First-principles data

Calculations on L10 TiAl(111) with one adsorbed O atom per cell (111 Å² surface supercell) with LAK + Boltzmann transport (remark: the same calculation in r2SCAN missed its lab check on pure metals) yield a degree of diffuse electron scattering, 1 - p (0 when purely specular) of 0.850, a direction-averaged (ρ − ρ_bulk)·d per surface of a thick film of 15.49 μΩ cm nm, a dρ/d(1/t) per surface in the thick-film limit, J ∥ [1-10] of 12.07 μΩ cm nm, a dρ/d(1/t) per surface in the thick-film limit, J ∥ [11-2] of 18.91 μΩ cm nm, a per-defect diffuse scattering cross section of 4.7 Å² and a defect contribution to resistivity times film thickness, relative to the clean surface and normalized to 1 defect/nm² of 0.86 μΩ cm nm. Calculations on an O atom (bonded to 1 Si at 1.64 Å and 2 Hf at 2.10 to 2.40 Å; 1.3 Å into the amorphous SiO2 from the SiO2/HfO2 interface nearest the channel's upper face) in a stack of HfO2/SiO2 on Si(001) (model 2) with PBEsol ΔSCF on HSE06 geometries (remark: atoms' shifts narrowly missed their lab check; one small model of the interface) yield a shift in oxygen 1s binding energy from the average for atoms inside the amorphous SiO2 layer atop the channel of -0.46 eV, an initial-state O 1s CLS vs. the mean line inside a-SiO2 on the upper channel face of 0.17 eV and an O 1s BE shift due to final-state effects, relative to the average line inside the amorphous SiO2 layer on the upper side of the channel of -0.63 eV. Calculations on the stepwise complex formation [MoF5(H2O)]⁻ + F⁻ ⇌ [MoF6]²⁻ + H2O in water with PBE0-D3(BJ)/SMD//B3LYP-D4 with 12 explicit outer waters (remark: the same calculation in ωB97M-V/SMD missed its lab check; the method's mean absolute error on like measurements is 2.2 log units) yield a lg K for complex formation at 25 °C of -2.1. With transition-state theory on HSE06-D3(BJ)//r2SCAN+rVV10, we obtain for 1-hexene adsorbed on amorphous Si3N4 with 4.3 NH2 and 4.3 NH per nm² (1.16 nm² cell) (remark: not checked against measurements; one patch of a glass that a learned potential made; the slab has a lower form) an Arrhenius activation energy for molecular desorption (250 °C) of 0.68 eV, a common logarithm of k_des in s⁻¹ for the molecularly adsorbed species leaving intact at 150 °C of 8.7, a common logarithm of k_des in s⁻¹ for the molecularly adsorbed species leaving intact at 250 °C of 10.2, a common logarithm of k_des in s⁻¹ for the molecularly adsorbed species leaving intact at 350 °C of 11.3 and a common logarithm of k_des in s⁻¹ for the molecularly adsorbed species leaving intact at 450 °C of 12.0. With DFT (PBEsol), we obtain for wurtzite AlN with Ga on 16.7% of the cation sites and Gd on 16.7% of the cation sites (stress-free, one quasi-random Al32Ga8Gd8N48 cell) (remark: the same calculation in r2SCAN+rVV10 missed its lab check) a high-frequency relative permittivity ε_∞ perpendicular to c of 5.52 and an ion-clamped dielectric constant parallel to c of 5.62. With HSE06 hybrid DFT, we obtain for Mo3S3Br (R-3) (r2SCAN structure) an average carrier speed at the Fermi level of 2.32 ×10⁵ m/s. With PBEsol (partly with r2SCAN force constants) + T-matrix and Boltzmann transport, we obtain for interstitial W in zinc-blende GeSi (F-43m) (ordered model, neutral, 1e20 defects/cm³) (remark: the same calculation in r2SCAN missed its lab check; from a small supercell, whose images affect the defect strongly; the real, disordered material conducts heat much less well; the force constants are rough) a mean phonon scattering rate at 0.5 THz due solely to defect-induced IFC changes of 0.010 ns⁻¹, a mean phonon scattering rate at 1 THz due solely to defect-induced IFC changes of 0.23 ns⁻¹, a mean phonon scattering rate at 1.5 THz due solely to defect-induced IFC changes of 2.8 ns⁻¹, a mean phonon scattering rate at 2 THz due solely to defect-induced IFC changes of 92 ns⁻¹, a mean phonon scattering rate at 3 THz due solely to defect-induced IFC changes of 110 ns⁻¹ and a mean phonon scattering rate at 4 THz due solely to defect-induced IFC changes of 120 ns⁻¹. With ωB97M-V/SMD//B3LYP-D4, we obtain for the second intermediate in the aqueous cleavage of the Si-O bond of Si(OH)2F-OSi(OH)3 (a cluster model of SiO2) by HF (3 further explicit waters, etchant at 1 mol/L, associative path; at this point: adduct) a Si-O Wiberg bond order (bond to the leaving group) of 0.40, a partial charge on the central Si from IAO population analysis of 1.99 e and an IAO charge on the leaving O of -0.88 e. Calculations on cleavage of HCO* into CO* and H* on Rh(111) with 6.0 CO per nm² preadsorbed (simulation cell of 1.01 nm² in the surface plane) with harmonic transition-state theory on rev-vdW-DF2 (remark: this method missed its lab check on clean surfaces' barriers) yield a lg(k_fwd/s⁻¹) at 200 °C of 9.0, a lg(k_fwd/s⁻¹) at 300 °C of 9.7, a lg(k_fwd/s⁻¹) at 400 °C of 10.3 and a log10 k_b (s⁻¹ per site, unit coverages) at 300 °C of 0.5. With rev-vdW-DF2, we obtain for RuO(C2H5)F3 adsorbed on Ru(0001) a shortest adsorbate-surface Ru-Ru bond length of 2.45 Å, a shortest C–Ru bond length between adsorbate and surface of 2.34 Å, a shortest H–Ru bond length between adsorbate and surface of 1.81 Å, a shortest F–Ru bond length between adsorbate and surface of 2.04 Å, a shortest O–Ru bond length between adsorbate and surface of 2.02 Å and an intra-adsorbate Ru–C bond length of 2.04 Å. Calculations on the reaction O-H* + BuCN → O-(BuCN·H)* (BuCN = pentanenitrile) on a-SiO2 (4.1 OH/nm²) (lateral cell area: 1.45 nm²) with r2SCAN+rVV10 (remark: one patch of a glass that a learned potential made; the slab has a lower form) yield a H-N distance of the bond formed in the reaction, in the product geometry of 1.02 Å and a C-O distance of the bond formed in the reaction, in the product geometry of 1.40 Å. Calculations on the etch step (*Si)2(*SiBr)SiBr → the surface without it + SiBr2(g) (SiBr2 leaving, with its neighbour's Br) on Si(100)-(2×1), with one Br on each dimer atom (1.18 nm² cell) with rev-vdW-DF2//r2SCAN+rVV10 (remark: not checked against measurements) yield an energy change of the step to separated products, at the best site found of 4.82 eV. With LAK on r2SCAN geometries, we obtain for a Ga atom (bonded to 5 O; 3.15 Å from the defect) at an O vacancy holding two H (charge 0; as two H on metals; the missing O was bonded to 1 In and 3 Ga; nearest metals Ga at 2.1 Å, Ga at 2.1 Å, In at 2.3 Å, Ga at 2.8 Å and In at 3.5 Å) in a-In-Ga-O (cation ratio In:Ga = 1:5) (remark: such values missed their lab check; a learned potential made the glass) a gallium-71 quadrupolar coupling C_Q of 11.3 MHz. Calculations on an isolated pair of neutral As and Br atoms (lowest electronic state found, head-on collision, by centre-of-mass energy) with scalar-relativistic CCSD(T) (remark: not checked against measurements) yield a closest-approach distance at 1 eV of 1.809 Å, a closest-approach distance at 3 eV of 1.727 Å, a closest-approach distance at 10 eV of 1.564 Å, a closest-approach distance at 30 eV of 1.350 Å, a closest-approach distance at 100 eV of 1.071 Å and a closest-approach distance at 300 eV of 0.824 Å. With LAK on r2SCAN geometries, we obtain for a Ga atom (bonded to 4 O; 3.29 Å from the defect) at interstitial H (charge -1; as H on metal; nearest metals Zn at 1.7 Å, Ga at 1.9 Å, Ga at 2.5 Å, Ga at 2.8 Å and Zn at 3.1 Å) in non-crystalline In–Ga–Zn oxide with [In]:[Ga]:[Zn] = 1:2:1 (remark: such values missed their lab check; a learned potential made the glass; usually not the lowest form at this charge; includes a lasting rearrangement of the glass) a gallium-71 quadrupolar coupling C_Q of -11.6 MHz. With r2SCAN+rVV10, we obtain for the reaction AcOH → OAc* + H* (by O-H scission; AcOH = acetic acid) on amorphous MoO3 with 4.1 × 10¹⁴ OH/cm² (model of Mo native oxide) (lateral cell area: 1.46 nm²) (remark: one patch of a glass that a learned potential made) a d_TS(H–O) of the bond formed in the reaction of 1.28 Å, a d_TS(O–Mo) of the bond formed in the reaction of 2.06 Å, a d_TS(O–H) of the bond cleaved in the reaction of 1.12 Å and a lower limit of the transition-state imaginary frequency of 142 cm-1.